First-principles data

Task: estimate the r2SCAN result for Zr2Ir3Al9 [Cmcm, no. 63].
Answer: Im ε_inter at ħω = 3 eV 20 and Im ε_inter at ħω = 5 eV 11

Task: estimate the r2SCAN result for La2RhGa3 [Cm].
Answer: Im ε_inter at ħω = 0.5 eV 77, Im ε_inter at ħω = 0.75 eV 59, Im ε_inter at ħω = 1 eV 39, Im ε_inter at ħω = 1.25 eV 32, Im ε_inter at ħω = 1.5 eV 27 and Im ε_inter at ħω = 2 eV 19

Task: estimate the r2SCAN result for Ca2Ag4Zn3In [P-4m2, no. 115].
Answer: Im ε_inter at ħω = 0.5 eV 153, Im ε_inter at ħω = 0.75 eV 51, Im ε_inter at ħω = 1 eV 28, Im ε_inter at ħω = 1.25 eV 22, Im ε_inter at ħω = 1.5 eV 21 and Im ε_inter at ħω = 2 eV 7.3

Task: estimate the r2SCAN result for Ni2RuSe4 [P-1, no. 2].
Answer: Im ε_inter at ħω = 0.5 eV 45, Im ε_inter at ħω = 0.75 eV 35, Im ε_inter at ħω = 1 eV 30, Im ε_inter at ħω = 1.25 eV 27, Im ε_inter at ħω = 1.5 eV 23 and Im ε_inter at ħω = 2 eV 19

Task: estimate the r2SCAN result for Ag5TeO6 [C2/m, no. 12].
Answer: Im ε_inter at ħω = 0.5 eV 20, Im ε_inter at ħω = 0.75 eV 13, Im ε_inter at ħω = 1 eV 4.2, Im ε_inter at ħω = 1.25 eV 2.7, Im ε_inter at ħω = 1.5 eV 1.9 and Im ε_inter at ħω = 2 eV 2.2

Q: What does r2SCAN give for Hf3Ni2Ge3 [Cmcm, no. 63]?
A: The Im ε_inter at ħω = 3 eV is 13 and the Im ε_inter at ħω = 5 eV is 11.

Q: What does r2SCAN+rVV10 give for YBiTe [I4/mmm, no. 139]?
A: The Im ε_inter at ħω = 3 eV is 13 and the Im ε_inter at ħω = 5 eV is 9.5.

Task: estimate the r2SCAN result for Ba3Pd2Sn4 [C2/m].
Answer: Im ε_inter at ħω = 0.5 eV 37, Im ε_inter at ħω = 0.75 eV 19, Im ε_inter at ħω = 1 eV 13, Im ε_inter at ħω = 1.25 eV 15, Im ε_inter at ħω = 1.5 eV 15 and Im ε_inter at ħω = 2 eV 8.7

Task: estimate the r2SCAN result for Mg3CuSn [Pmma, no. 51].
Answer: Im ε_inter at ħω = 3 eV 7.7 and Im ε_inter at ħω = 5 eV 2.4

Q: What does r2SCAN give for Ag2In [C2/c, no. 15]?
A: The Im ε_inter at ħω = 3 eV is 9.7 and the Im ε_inter at ħω = 5 eV is 2.9.

Q: What does r2SCAN give for CaRuRhB2 [I-4m2]?
A: The Im ε_inter at ħω = 0.5 eV is 0.21, the Im ε_inter at ħω = 0.75 eV is 0.17, the Im ε_inter at ħω = 1 eV is 3.5, the Im ε_inter at ħω = 1.25 eV is 6.6, the Im ε_inter at ħω = 1.5 eV is 5.6 and the Im ε_inter at ħω = 2 eV is 12.

Q: What does r2SCAN give for CaLa3Mg2 [P4/mmm, no. 123]?
A: The Im ε_inter at ħω = 3 eV is 7.8 and the Im ε_inter at ħω = 5 eV is 3.3.

Q: What does r2SCAN give for Cs3NaPb2F9 [P-3m1, no. 164]?
A: The Im ε_inter at ħω = 0.5 eV is 0.00, the Im ε_inter at ħω = 0.75 eV is 0.24, the Im ε_inter at ħω = 1 eV is 1.8, the Im ε_inter at ħω = 1.25 eV is 1.9, the Im ε_inter at ħω = 1.5 eV is 1.7 and the Im ε_inter at ħω = 2 eV is 0.35.

Q: What does r2SCAN give for ZrTa2Mo [Immm, no. 71]?
A: The Im ε_inter at ħω = 0.5 eV is 77, the Im ε_inter at ħω = 0.75 eV is 40, the Im ε_inter at ħω = 1 eV is 27, the Im ε_inter at ħω = 1.25 eV is 26, the Im ε_inter at ħω = 1.5 eV is 24 and the Im ε_inter at ħω = 2 eV is 20.

Q: What does r2SCAN give for MoPd2Pt [I4/mmm, no. 139]?
A: The Im ε_inter at ħω = 3 eV is 26 and the Im ε_inter at ħω = 5 eV is 6.0.

Task: estimate the r2SCAN+rVV10 result for BaSrPd [P3m1, no. 156].
Answer: Im ε_inter at ħω = 3 eV 4.6 and Im ε_inter at ħω = 5 eV 3.3